Q: What does r2SCAN+U+rVV10 give for CdI2-type VI2?
A: The electrons per atom (filled shells, V 3d) is 3.7, the band centre from the valence band top (filled shells, V 3d) is -0.80 eV, the electrons per atom (filled shells, I 5p) is 5.4 and the band centre from the valence band top (filled shells, I 5p) is -2.52 eV.

Task: estimate the r2SCAN meta-GGA result for Sr3Ag3Au8 (space group Immm).
Answer: electrons per atom (filled shells, Ag 4d) 9.9, band centre from the Fermi level (filled shells, Ag 4d) -4.68 eV, electrons per atom (filled shells, Au 5d) 9.8 and band centre from the Fermi level (filled shells, Au 5d) -4.27 eV